First-principles data

With r²SCAN, we obtain for ScKTe2 [R3m] an average high-frequency dielectric constant of 7.010 and a long-wavelength index of refraction (isotropic average) of 2.648. Calculations on GaIn4NSb4 [R3m] with HSE06 yield a density of states N(E) averaged over approximately EF ± 0.2 eV of 0.129 states/eV per atom.